- C₁₀H₈Br₂F₂N₂Pd (P1̄, triclinic), at p = 0.5 GPa: HSEsol computed E_g 3.65 eV
- BaCaAg₂As₂ (P3̄m1, trigonal): GW (G0W0 from HSE06) computed direct gap E_g,dir 0.498 eV
- Y₃Co (Cmcm, orthorhombic): MACE-MPA-0 (machine-learned potential) heat of formation -0.12 eV atom⁻¹
- Ba₂Ag₂Pd₂Sb₃ (I4̄m2, tetragonal): PBEsol V/N 26.3 Å³ per atom
- Cd₄SnSe₅ (I4/mmm, tetragonal), at the lattice parameters of Cd₄SnS₅: PBEsol average DOS within approximately ±0.2 eV of the Fermi level 0.185 states/eV per atom
- YGe₃ (Cmcm, orthorhombic), at p = 8 GPa: PBEsol V/N 18.4 Å³ per atom
- ZnSnSe₃ (R3̄, rhombohedral): r²SCAN V/N 25.7 Å³ per atom
- Zr₅Ru₄Co (P4/mmm, tetragonal), at p = 9 GPa: r²SCAN V/N 16.3 Å³ per atom
- TaW3Se8 (P-6m2): MVS computed E_g 0.00 eV
- Ba₂Cu₆In (P3̄m1, trigonal): HSE06 heat of formation 0.03 eV atom⁻¹
- Ta₄Ir₅P₅ (I4̄, tetragonal), at p = 4 GPa: r²SCAN (remark: doubtful) hole effective mass (harmonic mean over directions) 2.319 m0
- Ti₃STe₅ (P3m1, trigonal), +2% isotropic strain within the (0001) plane: rev-vdW-DF2 average DOS within approximately ±0.2 eV of the Fermi level 0.543 states/eV per atom, energy relative to the unstrained structure 5.630 meV/atom, average of the two in-plane principal stresses (tension taken as positive) 1.810 GPa
- TaNb4N5 (R-3m), at 4.5 GPa: LDA average DOS within approximately ±0.2 eV of the Fermi level 0.467 states/eV per atom
- Co₄ZnSi₃ (R3, rhombohedral), -2.4% isotropic strain within the (0001) plane: PBEsol+DMFT maximum long-time d-shell magnetic moment in the paramagnetic phase 0.216 μB, largest instantaneous d-shell magnetic moment 1.328 μB, quasiparticle mass enhancement 1.407
- CuAl2-type iron digermanide: LDA V/N 13.4 Å³ per atom
- WMo2Co (R-3m): AM05 (remark: doubtful: it includes the strain energy of another functional's geometry) heat of formation 0.39 eV atom⁻¹
- AgCuHgGeS₄ (I4̄, tetragonal), -3% [100] uniaxial strain, lateral dimensions fixed: r²SCAN computed direct gap E_g,dir 0.338 eV
- Ge₂SSe (P4/mmm, tetragonal): PET-OMAD-S (machine-learned potential) G_VRH 34.75 GPa, modulus of elasticity (Hill average) 88.51 GPa, C11 110.0 GPa, C12 72.13 GPa, C13 12.85 GPa, C33 169.9 GPa
- Rb₃FeO₄ (I4/mmm, tetragonal): MACE-MPA-0 (machine-learned potential) bulk elastic modulus 27 GPa
- CoNi₃GeSi₃ (R3, rhombohedral), -1.5% isotropic strain within the (0001) plane: LDA average DOS within approximately ±0.2 eV of the Fermi level 0.378 states/eV per atom
- BaCdCu4O6 (Pmm2): r²SCAN V/N 13.4 Å³ per atom
- silicon dioxide (I4₁/amd, tetragonal): non-SCC DFTB (tight binding) energy relative to the P41212 phase 311.1 meV/atom
- NaAlSiO₄ (I4̄, tetragonal): rMGGAC computed E_g 6.00 eV
- SrGa2PtO6 (R-3): BEEF-vdW V/N 14.2 Å³ per atom
- CdZnGeSe₄ (I4̄, tetragonal), -3% isotropic strain within the (001) plane: TASK CBM effective mass 0.25 m0
- TiRuAs (P-62m): r²SCAN heat of formation -0.78 eV atom⁻¹
- AgInSeTe (R3m), -1.2% biaxial strain in the (0001) plane: HSE06 computed E_g 0.00 eV
- Al₃GaP₄S₁₂Se₄ (P1, triclinic), +1% (001) biaxial strain, out-of-plane dimension fixed: PBEsol computed direct gap E_g,dir 1.989 eV
- AlGaO₃ (C2/c, monoclinic): PBEsol hole effective mass (harmonic mean over directions) 1.996 m0
- BaAl₂V₂O₈ (P3̄, trigonal): r²SCAN volumetric mass density 3.350 g cm⁻³, nearest-neighbor distance averaged over all atoms 1.826 Å, unit-cell parameter a 5.509 Å, unit cell dimension c 7.944 Å, mean V-site bond distance (CN = 4) 1.787 Å
- Ni₇Al (Fm3̄m, cubic): r²SCAN average DOS within approximately ±0.2 eV of the Fermi level 1.025 states/eV per atom, spin polarisation near the Fermi level -62.41 %, G_VRH 95.74 GPa, modulus of elasticity (Hill average) 248.2 GPa, C11 275.6 GPa, C12 166.6 GPa
- Cu2ZnSiS2Se2 (Fmm2), at 8 GPa: GW (G0W0 from HSE06) computed E_g 2.44 eV